{"compound": "rhombohedral NdS2Tl", "space_group": "R-3m", "system": "vacancy on the S sublattice, growth conditions most conducive to defect formation", "method": "r²SCAN+rVV10 with HSE06 band edges", "formation energy with Fermi level at valence band top (charge +2) [eV]": 0.68, "formation energy with Fermi level at valence band top (charge +1) [eV]": 1.63, "formation energy with Fermi level at valence band top (charge 0) [eV]": 2.97}
{"compound": "(110) cubic TeV3 surface", "space_group": "Pm-3n", "system": "terminated by half a layer of Te over V", "method": "DFT-r2SCAN", "tensile surface stress averaged over directions [N/m]": 3.5}
{"compound": "(10-1) monoclinic K4Mo2O6S2·3H2O surface", "space_group": "C2/c", "system": "terminated by half a layer of O over half a layer of H, half a layer of O, O, H, half a layer of H, MoO, H, half a layer of O and K", "method": "DFT-r2SCAN", "filled surface states above valence top [eV]": 0.59, "tensile surface stress averaged over directions [N/m]": 0.2}
{"compound": "rhombohedral As4HgIn4Se", "space_group": "R3m", "system": "Dy atom occupying a Hg lattice site", "method": "r²SCAN+rVV10 with HSE06 band edges", "remark": "4f levels left out", "transition level above valence band (+1/0) [eV]": 0.30, "transition level below conduction band (+1/0) [eV]": 0.00}
{"compound": "(110) orthorhombic As4BiSn3 surface", "space_group": "Cmmm", "system": "terminated by 2 As over 2 Sn", "method": "r²SCAN+rVV10", "work function [eV]": 5.43}
{"compound": "(110) orthorhombic B3CNb3 surface", "space_group": "Cmcm", "system": "terminated by Nb over Nb and C", "method": "DFT-r2SCAN", "surface energy [J/m2]": 3.47}
{"compound": "hexagonal In3O4P", "space_group": "P63", "system": "self-localized hole", "method": "DFT-r2SCAN", "remark": "no self-trapped carrier was found", "trapping energy [eV]": 0.00}
{"compound": "Ge0.5Ti0.5O2", "space_group": "P42/mnm", "system": "random alloy", "method": "DFT-HSE06", "calculated band gap with spin-orbit coupling [eV]": 3.33}
{"compound": "bixbyite diindium trioxide", "system": "Na atom occupying an In lattice site, 24d site (0.28, 0, 0.25)", "method": "DD-RSH-CAM", "remark": "further charges may be stable", "zero phonon line (hole capture at charge 0) [eV]": 2.10, "relaxation energy (hole capture at charge 0) [eV]": 1.67, "mean phonon energy (hole capture at charge 0) [meV]": 79, "lower bound on the Huang Rhys factor (hole capture at charge 0)": 21.3, "classical barrier to nonradiative capture (hole capture at charge 0) [eV]": 0.03}
{"compound": "monoclinic strontium tetrafluoroberyllate (SrBeF4)", "space_group": "P21/c", "system": "(001) slab, terminated by F over F, Sr and BeF", "method": "DFT-r2SCAN", "outer atoms move out from slab middle (F) [Å]": -0.06}
{"compound": "ZnAl2O4 spinel", "space_group": "Fd-3m", "system": "Li on Zn's site", "method": "r²SCAN with HSE06 band edges", "remark": "further charges may be stable", "emission width at 300 K (electron capture at charge 0) [eV]": 0.80}
{"compound": "tetragonal Be2GeP4Si", "space_group": "I-4", "system": "Li atom occupying a Be lattice site, Wyckoff position 2c at (0, 0.5, 0.25), growth conditions giving the defect its lowest formation energy", "method": "r²SCAN with HSE06 band edges", "formation energy with Fermi level in mid gap [eV]": 1.05}